Relaxed structures from a DFT study of W on Si's site at the Si core of the basal 90° Shockley partial in SiC (P63mc)

They can include metastable forms and reference structures, such as a clean host or a free molecule. Learned potentials proposed many of the starting structures, and made any amorphous part.

The defect in the dipole's cell (C448Si447W, charge +2), relaxed in r2SCAN:
896
Lattice="19.5527 -20.1928 -1.5565 17.7566 20.1928 1.5522 0 0 12.3107" pbc="T T T"
Si 8.974 -2.387 -0.185
C 8.89 -5.505 -0.063
C 17.582 -17.964 -0.013
Si 19.376 -17.34 -0.008
C 19.456 -15.448 -0.01
Si 15.942 -14.794 -0.01
Si 21.245 -14.824 -0.011
C 15.97 -12.906 -0.011
C 21.284 -12.92 -0.013
Si 14.206 -12.274 -0.011
Si 19.512 -12.288 -0.012
Si 24.853 -12.313 -0.02
C 14.204 -10.403 -0.012
C 19.52 -10.395 -0.011
C 24.866 -10.397 -0.014
Si 12.428 -9.79 -0.014
Si 17.74 -9.766 -0.011
Si 23.082 -9.76 -0.012
Si 28.436 -9.771 -0.015
C 12.411 -7.918 -0.019
C 17.719 -7.873 -0.01
C 23.075 -7.843 -0.01
C 28.447 -7.832 -0.008
Si 8.883 -7.353 -0.035
Si 14.169 -7.283 -0.012
Si 19.485 -7.243 -0.009
Si 24.854 -7.211 -0.008
Si 30.246 -7.221 -0.014
C 14.128 -5.407 -0.009
C 19.432 -5.351 -0.008
C 24.825 -5.282 -0.006
C 30.275 -5.296 -0.015
Si 10.644 -4.887 -0.019
Si 5.412 -4.812 -0.021
Si 15.87 -4.749 -0.007
Si 21.191 -4.708 -0.008
Si 26.613 -4.675 0.03
Si 32.105 -4.698 -0.008
C 10.653 -3.057 -0.009
C 5.494 -2.926 -0.019
C 15.77 -2.857 0.001
C 21.073 -2.81 -0.009
C 32.197 -2.791 -0.009
Si 13.983 -2.254 0.003
Si 3.796 -2.238 0.011
Si 19.247 -2.196 -0.004
Si 24.55 -2.094 0.009
Si 30.443 -2.108 -0.004
C 13.781 -0.366 0.027
C 19.046 -0.311 -0.002
C 36.017 -0.303 -0.005
C 26.519 -2.69 0.114
C 4.058 -0.345 0.071
Si 5.936 0.243 0.123
Si 11.987 0.228 0.071
Si 27.149 0.561 0.425
Si 9.405 0.204 1.201
C 8.074 -3.028 1.362
Si 25.046 0.537 1.416
C 8.967 2.096 1.413
C 20.234 -17.979 1.534
C 22.121 -15.465 1.529
C 16.807 -15.432 1.527
Si 23.921 -14.852 1.522
Si 18.587 -14.807 1.527
C 13.325 -12.884 1.528
C 18.623 -12.912 1.527
C 23.954 -12.938 1.521
Si 16.857 -12.281 1.527
Si 22.178 -12.297 1.525
C 11.548 -10.412 1.526
C 16.859 -10.398 1.527
C 22.191 -10.393 1.527
C 27.54 -10.408 1.522
Si 9.772 -9.807 1.524
Si 15.083 -9.777 1.527
Si 20.406 -9.763 1.528
Si 25.76 -9.76 1.525
C 9.764 -7.944 1.511
C 15.062 -7.894 1.526
C 20.39 -7.861 1.529
C 25.763 -7.83 1.529
Si 11.528 -7.325 1.526
Si 16.821 -7.257 1.529
Si 22.163 -7.229 1.53
Si 27.551 -7.201 1.535
C 6.259 -5.456 1.516
C 11.508 -5.465 1.529
C 16.77 -5.372 1.531
C 22.116 -5.329 1.53
C 27.561 -5.261 1.544
Si 8.031 -4.877 1.457
Si 13.239 -4.787 1.529
Si 18.52 -4.727 1.532
Si 23.882 -4.68 1.537
Si 29.399 -4.665 1.535
C 2.895 -2.871 1.542
C 13.166 -2.897 1.541
C 18.406 -2.833 1.535
C 23.762 -2.78 1.54
C 29.476 -2.761 1.534
Si 6.375 -2.358 1.526
Si 11.394 -2.311 1.526
Si 16.6 -2.216 1.542
Si 21.91 -2.17 1.537
Si 33.145 -2.173 1.536
C 21.68 -0.29 1.532
C 33.369 -0.281 1.504
Si 19.874 0.333 1.542
Si 35.175 0.339 1.526
Si 29.944 0.404 1.529
C 19.717 2.223 1.542
Si 5.184 2.796 1.544
Si 10.75 2.756 1.515
Si 16.146 2.823 1.546
Si 21.455 2.873 1.543
Si 31.866 2.898 1.546
C 5.249 4.699 1.535
C 10.687 4.66 1.531
C 16.065 4.713 1.543
C 21.392 4.752 1.546
C 31.921 4.779 1.544
Si 7.057 5.306 1.508
Si 12.468 5.314 1.539
Si 17.833 5.357 1.543
Si 28.427 5.46 1.549
C 7.078 7.231 1.527
C 12.444 7.226 1.541
C 17.797 7.251 1.543
C 23.117 7.284 1.548
C 28.425 7.32 1.543
Si 10.655 7.849 1.538
Si 16.012 7.869 1.543
Si 21.339 7.891 1.545
Si 26.65 7.918 1.548
C 10.66 9.772 1.542
C 16.008 9.764 1.544
C 21.329 9.766 1.543
C 26.643 9.775 1.539
Si 14.233 10.399 1.544
Si 19.559 10.397 1.544
Si 24.867 10.385 1.54
C 14.256 12.307 1.547
C 19.574 12.287 1.545
C 24.867 12.25 1.535
Si 16.047 12.927 1.547
Si 21.35 12.899 1.542
C 21.393 14.78 1.543
Si 17.902 15.449 1.55
C 11.154 -0.421 1.592
C 1.349 -0.316 1.551
C 16.386 -0.331 1.559
Si 3.158 0.303 1.568
Si 14.562 0.285 1.583
C 3.355 2.195 1.551
C 14.378 2.178 1.55
C 30.085 2.287 1.559
C 24.907 2.385 1.551
Si 26.657 3 1.61
C 26.664 4.845 1.572
Si 23.14 5.411 1.554
C 16.103 14.823 1.55
C 18.014 17.346 1.556
Si 16.272 17.995 1.554
Si 27.715 -2.074 1.667
C 28.164 -0.233 1.743
C 6.747 -0.522 1.758
C 8.278 -0.527 2.472
Si 8.809 -2.358 2.906
Si 8.883 -7.34 3.045
C 8.879 -5.481 3.02
Si 10.617 -4.832 3.049
Si 24.671 -2.115 3.047
C 24.4 -0.238 3.004
C 30.826 -0.249 3.018
Si 7.942 2.718 2.971
C 7.954 4.643 3.026
C 17.577 -17.964 3.066
Si 19.372 -17.34 3.07
C 19.453 -15.447 3.067
Si 15.952 -14.78 3.067
Si 21.243 -14.822 3.066
C 15.976 -12.898 3.067
C 21.282 -12.919 3.064
Si 14.209 -12.276 3.068
Si 19.511 -12.288 3.066
Si 24.855 -12.314 3.058
C 14.206 -10.405 3.067
C 19.52 -10.395 3.067
C 24.867 -10.397 3.063
Si 12.431 -9.795 3.065
Si 17.74 -9.767 3.067
Si 23.083 -9.759 3.066
Si 28.435 -9.766 3.064
C 12.417 -7.928 3.059
C 17.718 -7.875 3.068
C 23.076 -7.843 3.067
C 28.444 -7.828 3.073
Si 14.171 -7.284 3.063
Si 19.485 -7.243 3.068
Si 24.856 -7.204 3.069
Si 30.241 -7.212 3.076
C 14.131 -5.408 3.064
C 19.432 -5.352 3.07
C 24.832 -5.285 3.067
C 30.268 -5.29 3.085
Si 5.413 -4.818 3.065
Si 15.869 -4.747 3.07
Si 21.191 -4.71 3.071
Si 32.101 -4.701 3.076
Si 26.62 -4.627 3.077
C 5.5 -2.94 3.073
C 10.575 -2.937 3.056
C 15.766 -2.854 3.078
C 21.072 -2.816 3.073
C 32.196 -2.804 3.081
C 26.575 -2.688 3.075
Si 3.791 -2.248 3.081
Si 13.974 -2.248 3.085
Si 19.249 -2.198 3.075
Si 30.439 -2.11 3.081
C 13.695 -0.366 3.14
C 3.976 -0.349 3.11
C 19.038 -0.315 3.074
C 36.007 -0.302 3.076
Si 5.769 0.24 3.146
Si 0.513 0.322 3.094
Si 17.235 0.313 3.086
Si 22.534 0.366 3.052
Si 32.576 0.365 3.054
C 6.07 2.132 3.067
C 11.659 2.12 3.086
C 17.065 2.205 3.082
C 22.349 2.249 3.081
C 32.713 2.255 3.078
Si 2.492 2.831 3.093
Si 13.448 2.782 3.09
Si 18.815 2.847 3.08
Si 24.062 2.935 3.105
Si 34.492 2.873 3.077
Si 29.28 3.004 3.095
C 13.375 4.681 3.08
C 18.737 4.732 3.081
C 24.028 4.8 3.101
C 29.3 4.85 3.083
Si 9.758 5.277 3.065
Si 15.154 5.335 3.082
Si 20.494 5.378 3.084
Si 25.779 5.449 3.109
Si 31.072 5.439 3.083
C 9.758 7.208 3.075
C 15.121 7.239 3.082
C 20.462 7.264 3.083
C 25.769 7.31 3.091
Si 7.979 7.859 3.069
Si 13.333 7.858 3.082
Si 18.681 7.88 3.082
Si 23.992 7.907 3.086
Si 29.31 7.92 3.083
C 13.334 9.766 3.083
C 18.673 9.765 3.082
C 23.984 9.77 3.08
Si 11.557 10.412 3.082
Si 16.901 10.398 3.083
Si 22.211 10.392 3.081
C 11.573 12.341 3.087
C 16.922 12.297 3.085
C 22.218 12.27 3.08
Si 13.376 12.945 3.086
Si 18.704 12.918 3.085
Si 23.992 12.869 3.074
C 13.421 14.848 3.089
C 18.759 14.807 3.087
Si 20.545 15.428 3.085
Si 15.236 15.464 3.089
C 15.343 17.364 3.092
Si 18.921 17.98 3.096
Si 11.816 0.219 3.187
C 27.526 2.378 3.15
Si 27.879 0.577 3.46
Si 8.34 0.213 4.293
C 8.059 -3.007 4.496
Si 29.981 0.544 4.475
C 8.796 2.082 4.503
C 20.233 -17.977 4.607
C 22.12 -15.463 4.603
C 16.805 -15.435 4.606
Si 18.586 -14.809 4.607
Si 23.92 -14.85 4.596
C 13.322 -12.891 4.607
C 18.623 -12.913 4.606
C 23.953 -12.937 4.597
Si 16.857 -12.281 4.607
Si 22.178 -12.296 4.602
C 11.549 -10.412 4.604
C 16.859 -10.398 4.607
C 22.191 -10.393 4.604
C 27.539 -10.408 4.599
Si 9.773 -9.808 4.599
Si 15.083 -9.775 4.605
Si 20.407 -9.762 4.605
Si 25.76 -9.757 4.603
C 9.765 -7.946 4.584
C 15.061 -7.892 4.604
C 20.392 -7.859 4.607
C 25.761 -7.827 4.607
Si 11.527 -7.323 4.589
Si 16.82 -7.257 4.606
Si 22.166 -7.225 4.607
Si 27.544 -7.185 4.612
C 6.259 -5.463 4.597
C 11.507 -5.459 4.582
C 16.769 -5.372 4.609
C 22.124 -5.324 4.608
C 27.536 -5.241 4.624
Si 8.022 -4.868 4.556
Si 13.245 -4.799 4.603
Si 18.519 -4.727 4.609
Si 23.898 -4.671 4.606
Si 29.345 -4.61 4.609
C 2.897 -2.865 4.621
C 13.18 -2.919 4.613
C 18.404 -2.834 4.612
C 23.81 -2.765 4.598
C 29.343 -2.629 4.607
Si 11.413 -2.364 4.626
Si 6.38 -2.299 4.609
Si 16.602 -2.217 4.617
Si 21.937 -2.17 4.602
Si 33.146 -2.174 4.61
C 1.365 -0.317 4.641
C 16.399 -0.331 4.624
C 21.685 -0.292 4.581
C 33.367 -0.283 4.608
Si 14.588 0.287 4.64
Si 19.878 0.331 4.602
Si 35.171 0.339 4.618
Si 25.109 0.393 4.6
C 3.37 2.19 4.635
C 14.393 2.181 4.623
C 19.714 2.221 4.617
C 24.955 2.285 4.633
C 30.142 2.389 4.623
Si 10.681 2.684 4.599
Si 5.205 2.782 4.628
Si 16.154 2.826 4.621
Si 21.452 2.87 4.618
Si 31.897 2.94 4.618
C 10.654 4.62 4.61
C 5.256 4.688 4.615
C 16.069 4.715 4.62
C 21.39 4.752 4.621
C 31.94 4.808 4.619
Si 7.064 5.293 4.588
Si 12.45 5.295 4.616
Si 17.835 5.359 4.62
Si 23.135 5.42 4.628
Si 28.425 5.45 4.632
C 7.08 7.223 4.604
C 12.435 7.216 4.618
C 17.798 7.252 4.621
C 23.114 7.291 4.624
C 28.425 7.314 4.624
Si 10.653 7.851 4.615
Si 16.013 7.87 4.62
Si 21.337 7.893 4.622
Si 26.651 7.916 4.627
C 10.658 9.773 4.619
C 16.008 9.765 4.621
C 21.328 9.767 4.62
C 26.643 9.773 4.616
Si 14.233 10.401 4.621
Si 19.558 10.397 4.621
Si 24.868 10.386 4.618
C 14.255 12.31 4.624
C 19.574 12.286 4.622
C 24.868 12.254 4.612
Si 16.047 12.928 4.624
Si 21.349 12.898 4.62
C 16.102 14.823 4.627
C 21.392 14.779 4.622
Si 17.901 15.45 4.627
C 18.013 17.349 4.634
Si 16.268 17.995 4.632
Si 27.392 -2.057 4.676
C 6.595 -0.402 4.688
Si 3.186 0.298 4.667
Si 26.664 2.98 4.677
C 26.661 4.833 4.65
C 11.023 -0.534 4.835
C 26.889 -0.234 4.798
C 9.482 -0.555 5.513
Si 8.974 -2.387 5.971
C 17.582 -17.965 6.142
Si 19.376 -17.341 6.147
C 19.456 -15.448 6.145
Si 15.941 -14.794 6.145
Si 21.245 -14.823 6.144
C 15.969 -12.906 6.144
C 21.284 -12.92 6.142
Si 14.206 -12.275 6.144
Si 19.512 -12.288 6.144
Si 24.853 -12.313 6.135
C 14.203 -10.403 6.143
C 19.52 -10.395 6.144
C 24.865 -10.397 6.141
Si 12.428 -9.79 6.142
Si 17.741 -9.766 6.144
Si 23.083 -9.758 6.143
Si 28.435 -9.767 6.139
C 12.411 -7.918 6.137
C 17.719 -7.873 6.145
C 23.076 -7.843 6.146
C 28.444 -7.829 6.146
Si 8.883 -7.353 6.12
Si 14.169 -7.283 6.143
Si 19.486 -7.243 6.145
Si 24.855 -7.203 6.145
Si 30.241 -7.213 6.137
C 8.89 -5.505 6.092
C 14.128 -5.407 6.146
C 19.433 -5.351 6.147
C 30.266 -5.29 6.134
Si 10.644 -4.887 6.136
Si 5.412 -4.812 6.134
Si 15.869 -4.749 6.148
Si 21.193 -4.708 6.144
Si 32.094 -4.694 6.143
C 10.653 -3.057 6.146
C 5.494 -2.926 6.137
C 21.077 -2.811 6.141
C 32.175 -2.786 6.139
Si 19.252 -2.197 6.148
Si 30.399 -2.108 6.119
C 24.226 -0.258 6.104
C 30.649 -0.218 6.078
Si 22.476 0.357 6.128
Si 32.512 0.375 6.124
C 11.686 2.121 6.141
Si 7.953 2.722 6.09
C 7.958 4.646 6.125
Si 9.758 5.281 6.144
Si 7.978 7.86 6.146
C 24.829 -5.283 6.152
Si 26.616 -4.626 6.182
C 15.769 -2.858 6.155
Si 13.983 -2.254 6.158
Si 3.796 -2.238 6.166
Si 24.629 -2.108 6.165
C 13.781 -0.367 6.182
C 4.058 -0.345 6.227
C 19.048 -0.312 6.152
C 36.017 -0.303 6.15
Si 11.987 0.228 6.226
Si 0.508 0.324 6.168
Si 17.23 0.313 6.165
C 6.1 2.141 6.183
C 17.062 2.204 6.162
C 22.34 2.248 6.152
C 32.701 2.256 6.156
C 27.513 2.354 6.229
Si 2.489 2.834 6.167
Si 13.46 2.794 6.153
Si 18.815 2.844 6.158
Si 24.056 2.94 6.154
Si 34.488 2.87 6.158
Si 29.27 2.951 6.176
C 13.38 4.689 6.155
C 18.737 4.73 6.159
C 24.025 4.804 6.159
C 29.292 4.818 6.17
Si 15.157 5.339 6.157
Si 20.494 5.377 6.16
Si 25.779 5.445 6.182
Si 31.065 5.427 6.16
C 9.759 7.211 6.152
C 15.123 7.24 6.158
C 20.462 7.263 6.161
C 25.769 7.308 6.168
Si 13.334 7.857 6.156
Si 18.681 7.88 6.16
Si 23.992 7.906 6.163
Si 29.31 7.921 6.16
C 13.335 9.764 6.158
C 18.673 9.765 6.16
C 23.984 9.77 6.157
Si 11.558 10.41 6.159
Si 16.901 10.398 6.161
Si 22.211 10.392 6.159
C 11.577 12.331 6.163
C 16.922 12.297 6.162
C 22.219 12.27 6.158
Si 13.376 12.943 6.164
Si 18.705 12.918 6.162
Si 23.993 12.866 6.153
C 13.424 14.846 6.168
C 18.759 14.808 6.164
Si 20.546 15.43 6.163
Si 15.236 15.464 6.166
C 15.345 17.363 6.17
Si 18.923 17.98 6.175
C 26.567 -2.685 6.252
Si 5.936 0.243 6.278
Si 27.161 0.546 6.521
Si 9.405 0.204 7.356
C 8.074 -3.028 7.518
Si 8.031 -4.877 7.612
Si 25.067 0.543 7.554
C 8.966 2.096 7.568
C 20.234 -17.979 7.689
C 22.121 -15.465 7.684
C 16.806 -15.433 7.683
Si 23.921 -14.852 7.677
Si 18.587 -14.807 7.683
C 13.324 -12.886 7.684
C 18.623 -12.912 7.682
C 23.954 -12.938 7.676
Si 16.856 -12.281 7.682
Si 22.178 -12.297 7.68
C 11.548 -10.413 7.682
C 16.859 -10.399 7.682
C 22.191 -10.393 7.682
C 27.54 -10.408 7.677
Si 9.772 -9.807 7.679
Si 15.083 -9.777 7.682
Si 20.406 -9.764 7.683
Si 25.76 -9.761 7.679
C 9.764 -7.944 7.667
C 15.061 -7.895 7.681
C 20.39 -7.862 7.685
C 25.763 -7.831 7.684
Si 11.528 -7.325 7.681
Si 16.821 -7.258 7.684
Si 22.162 -7.229 7.683
Si 27.551 -7.202 7.688
C 6.259 -5.457 7.671
C 11.508 -5.465 7.684
C 16.769 -5.372 7.687
C 22.115 -5.33 7.686
C 27.56 -5.264 7.701
Si 13.239 -4.787 7.684
Si 18.519 -4.727 7.686
Si 23.881 -4.68 7.682
Si 29.399 -4.666 7.686
C 2.895 -2.871 7.697
C 13.166 -2.897 7.696
C 18.405 -2.833 7.687
C 23.758 -2.781 7.683
C 29.475 -2.765 7.693
Si 6.375 -2.358 7.681
Si 11.394 -2.311 7.681
Si 16.6 -2.216 7.696
Si 21.911 -2.171 7.683
Si 33.144 -2.173 7.675
Si 27.707 -2.082 7.714
C 11.154 -0.421 7.747
C 1.349 -0.316 7.706
C 16.385 -0.331 7.713
C 21.681 -0.291 7.683
C 33.367 -0.281 7.657
Si 3.158 0.303 7.723
Si 14.562 0.285 7.738
Si 19.876 0.333 7.693
Si 35.174 0.339 7.68
Si 29.942 0.401 7.672
C 3.355 2.195 7.706
C 14.378 2.178 7.705
C 19.717 2.223 7.696
C 30.083 2.286 7.715
C 24.904 2.388 7.709
Si 5.184 2.796 7.699
Si 10.75 2.756 7.67
Si 16.146 2.823 7.7
Si 21.456 2.872 7.692
Si 31.865 2.897 7.699
C 5.249 4.699 7.69
C 10.687 4.66 7.686
C 16.065 4.713 7.697
C 21.392 4.752 7.7
C 26.664 4.843 7.732
C 31.92 4.778 7.699
Si 7.057 5.306 7.663
Si 12.467 5.314 7.694
Si 17.833 5.357 7.698
Si 23.14 5.411 7.705
Si 28.425 5.46 7.704
C 7.078 7.231 7.682
C 12.443 7.227 7.696
C 17.797 7.251 7.698
C 23.117 7.285 7.702
C 28.425 7.319 7.699
Si 10.655 7.85 7.693
Si 16.012 7.869 7.698
Si 21.339 7.891 7.7
Si 26.65 7.918 7.704
C 10.659 9.773 7.696
C 16.008 9.764 7.699
C 21.329 9.766 7.698
C 26.643 9.775 7.694
Si 14.233 10.399 7.699
Si 19.559 10.397 7.699
Si 24.867 10.385 7.695
C 24.867 12.25 7.69
C 14.256 12.307 7.701
C 19.574 12.287 7.7
Si 16.047 12.927 7.701
Si 21.35 12.899 7.697
C 16.103 14.822 7.704
C 21.393 14.78 7.698
Si 17.901 15.449 7.704
C 18.014 17.346 7.71
Si 16.272 17.995 7.706
Si 26.655 2.994 7.755
C 6.747 -0.522 7.913
C 28.159 -0.24 7.881
C 8.278 -0.527 8.627
Si 8.809 -2.358 9.061
Si 7.942 2.718 9.127
C 17.578 -17.964 9.222
Si 19.373 -17.34 9.225
C 19.453 -15.447 9.222
Si 15.951 -14.782 9.223
Si 21.243 -14.822 9.221
C 15.975 -12.899 9.223
C 21.282 -12.919 9.22
Si 14.208 -12.277 9.224
Si 19.511 -12.288 9.221
Si 24.855 -12.315 9.213
C 14.206 -10.406 9.222
C 19.519 -10.396 9.222
C 24.867 -10.398 9.219
Si 12.431 -9.795 9.22
Si 17.739 -9.768 9.222
Si 23.082 -9.761 9.22
Si 28.436 -9.77 9.218
C 12.417 -7.928 9.215
C 17.718 -7.875 9.223
C 23.075 -7.844 9.223
C 28.447 -7.832 9.227
Si 8.883 -7.34 9.201
Si 14.171 -7.284 9.218
Si 19.484 -7.244 9.223
Si 24.854 -7.214 9.222
Si 30.246 -7.222 9.228
C 8.879 -5.481 9.175
C 14.131 -5.408 9.219
C 19.43 -5.353 9.226
C 24.825 -5.288 9.224
C 30.277 -5.298 9.234
Si 5.413 -4.818 9.22
Si 10.617 -4.832 9.204
Si 15.869 -4.747 9.226
Si 21.188 -4.71 9.223
Si 26.611 -4.678 9.223
Si 32.112 -4.706 9.227
C 5.5 -2.94 9.228
C 10.575 -2.937 9.211
C 15.766 -2.854 9.233
C 21.066 -2.816 9.222
C 32.217 -2.809 9.228
C 26.519 -2.695 9.21
Si 3.791 -2.248 9.236
Si 13.974 -2.248 9.24
Si 19.245 -2.197 9.227
Si 24.597 -2.1 9.194
Si 30.481 -2.112 9.202
C 19.036 -0.314 9.227
C 36.007 -0.302 9.231
C 24.393 -0.229 9.155
C 30.824 -0.25 9.171
Si 0.513 0.322 9.249
Si 17.234 0.313 9.24
Si 22.518 0.374 9.201
Si 32.579 0.365 9.208
C 6.07 2.132 9.222
C 11.66 2.12 9.241
C 17.064 2.206 9.237
C 22.343 2.253 9.236
C 32.712 2.254 9.232
Si 2.492 2.831 9.248
Si 13.449 2.782 9.245
Si 18.814 2.848 9.233
Si 24.053 2.946 9.249
Si 34.492 2.873 9.232
Si 29.283 3 9.25
C 7.954 4.643 9.181
C 13.375 4.681 9.236
C 18.737 4.732 9.236
C 29.297 4.845 9.24
Si 9.758 5.277 9.22
Si 15.154 5.335 9.237
Si 20.494 5.379 9.237
Si 31.071 5.436 9.238
C 9.758 7.208 9.23
C 15.122 7.239 9.237
C 20.462 7.264 9.238
C 25.768 7.31 9.247
Si 7.979 7.859 9.224
Si 13.333 7.858 9.237
Si 18.681 7.88 9.237
Si 23.992 7.907 9.241
Si 29.31 7.92 9.238
C 13.334 9.766 9.238
C 18.673 9.766 9.237
C 23.983 9.77 9.235
Si 11.557 10.412 9.235
Si 16.901 10.398 9.238
Si 22.211 10.392 9.236
C 11.574 12.34 9.238
C 16.922 12.297 9.24
C 22.218 12.27 9.236
Si 13.376 12.945 9.238
Si 18.704 12.918 9.239
Si 23.992 12.869 9.229
C 13.421 14.848 9.238
C 18.759 14.807 9.242
Si 20.545 15.428 9.24
Si 15.236 15.464 9.241
C 15.343 17.364 9.242
Si 18.921 17.98 9.25
C 13.695 -0.366 9.295
C 3.976 -0.349 9.265
Si 5.769 0.24 9.301
Si 11.816 0.219 9.342
C 27.524 2.368 9.312
C 24.025 4.807 9.255
Si 25.778 5.449 9.263
Si 27.887 0.564 9.581
Si 8.34 0.213 10.448
Si 29.986 0.534 10.635
C 9.765 -7.946 10.739
Si 11.527 -7.323 10.745
C 11.507 -5.459 10.737
Si 8.022 -4.868 10.711
C 8.059 -3.007 10.651
C 21.677 -0.289 10.734
C 8.796 2.082 10.658
Si 7.064 5.292 10.743
C 20.233 -17.977 10.763
C 22.12 -15.463 10.759
C 16.805 -15.435 10.762
Si 23.92 -14.85 10.752
Si 18.586 -14.809 10.762
C 13.321 -12.892 10.762
C 18.623 -12.913 10.761
C 23.953 -12.937 10.752
Si 16.856 -12.281 10.762
Si 22.178 -12.297 10.758
C 11.549 -10.412 10.759
C 16.859 -10.398 10.762
C 22.19 -10.393 10.76
C 27.54 -10.409 10.755
Si 9.773 -9.808 10.754
Si 15.083 -9.775 10.76
Si 20.406 -9.763 10.761
Si 25.761 -9.762 10.758
C 15.061 -7.892 10.759
C 20.391 -7.86 10.762
C 25.763 -7.828 10.762
Si 16.82 -7.257 10.762
Si 22.163 -7.228 10.762
Si 27.551 -7.205 10.767
C 6.259 -5.463 10.753
C 16.768 -5.372 10.764
C 22.12 -5.326 10.763
C 27.546 -5.238 10.777
Si 13.246 -4.798 10.759
Si 18.518 -4.727 10.765
Si 23.886 -4.676 10.761
Si 29.382 -4.649 10.765
C 2.897 -2.865 10.777
C 13.18 -2.919 10.768
C 18.404 -2.834 10.768
C 23.78 -2.767 10.751
C 29.443 -2.664 10.762
Si 11.413 -2.364 10.781
Si 6.379 -2.299 10.764
Si 16.601 -2.216 10.772
Si 21.908 -2.168 10.756
Si 33.157 -2.174 10.765
W 27.441 -2.06 10.826
C 6.595 -0.402 10.843
C 1.364 -0.317 10.797
C 16.399 -0.331 10.779
C 33.368 -0.283 10.762
Si 3.186 0.298 10.823
Si 14.588 0.287 10.795
Si 19.87 0.334 10.757
Si 35.173 0.339 10.773
Si 25.039 0.438 10.753
C 3.37 2.189 10.79
C 14.393 2.181 10.778
C 19.711 2.223 10.772
C 24.939 2.305 10.788
C 30.139 2.38 10.778
Si 10.681 2.683 10.754
Si 5.205 2.782 10.783
Si 16.154 2.826 10.776
Si 21.447 2.875 10.773
Si 31.898 2.936 10.774
Si 26.66 2.978 10.834
C 10.654 4.62 10.765
C 5.256 4.688 10.771
C 16.069 4.715 10.775
C 21.388 4.754 10.777
C 26.659 4.829 10.805
C 31.938 4.804 10.775
Si 12.451 5.294 10.771
Si 17.835 5.359 10.775
Si 23.133 5.424 10.783
Si 28.425 5.449 10.788
C 7.08 7.223 10.759
C 12.436 7.215 10.773
C 17.799 7.252 10.776
C 23.113 7.292 10.78
C 28.424 7.312 10.779
Si 10.653 7.85 10.769
Si 16.013 7.87 10.775
Si 21.336 7.894 10.777
Si 26.65 7.917 10.782
C 10.66 9.772 10.773
C 16.008 9.765 10.776
C 21.327 9.768 10.776
C 26.643 9.773 10.772
Si 14.233 10.401 10.776
Si 19.558 10.397 10.777
Si 24.868 10.386 10.773
C 14.255 12.31 10.778
C 19.573 12.287 10.778
C 24.868 12.254 10.767
Si 16.047 12.928 10.778
Si 21.349 12.898 10.776
C 16.102 14.824 10.78
C 21.392 14.779 10.777
Si 17.902 15.45 10.782
C 18.013 17.349 10.788
Si 16.268 17.995 10.784
C 11.023 -0.534 10.991
C 26.816 -0.199 10.955
C 9.482 -0.555 11.668
C 30.653 -0.221 12.239
Si 7.953 2.722 12.246
C 24.208 -0.249 12.261
Si 0.508 0.324 12.323
Si 17.228 0.313 12.322
Si 22.453 0.365 12.287
Si 32.519 0.375 12.283
C 6.1 2.141 12.339
C 11.686 2.121 12.297
C 17.062 2.205 12.318
C 22.335 2.252 12.308
C 32.701 2.256 12.312
Si 2.489 2.834 12.322
Si 13.461 2.794 12.308
Si 18.814 2.845 12.315
Si 24.048 2.949 12.316
Si 29.274 2.949 12.333
Si 34.489 2.87 12.314
C 7.958 4.646 12.281
C 13.38 4.688 12.311
C 18.737 4.731 12.315
C 24.022 4.808 12.317
C 29.292 4.815 12.324
Si 9.759 5.28 12.3
Si 15.157 5.338 12.312
Si 20.494 5.378 12.317
Si 25.777 5.448 12.337
Si 31.065 5.426 12.316
C 9.759 7.211 12.307
C 15.123 7.24 12.313
C 20.462 7.263 12.317
C 25.768 7.309 12.323
Si 7.979 7.858 12.302
Si 13.335 7.856 12.311
Si 18.681 7.88 12.316
Si 23.991 7.907 12.319
Si 29.31 7.921 12.315
C 13.336 9.764 12.313
C 18.673 9.766 12.316
C 23.984 9.77 12.313
Si 11.56 10.407 12.314
Si 16.9 10.398 12.316
Si 22.211 10.392 12.314
C 11.58 12.329 12.318
C 16.921 12.297 12.318
C 22.218 12.27 12.313
Si 13.379 12.942 12.319
Si 18.704 12.918 12.317
Si 23.993 12.866 12.308
C 13.428 14.845 12.323
C 18.758 14.809 12.32
Si 20.545 15.43 12.319
Si 15.24 15.463 12.322
C 15.351 17.362 12.325
Si 18.922 17.98 12.33
C 27.515 2.346 12.382
